DFT results

According to r2SCAN, Cu diffusion along the Σ9 (221)[1-10] symmetric tilt grain boundary in fcc Au (remark: this method missed its lab check) has a Cu–V pair migration energy along [1-10] (Au sites) of 0.37 eV, a Cu–V pair migration energy along [11-4] (Au sites) of 0.63 eV and a Cu interstitial(cy) migration barrier along [1-10] of 0.45 eV.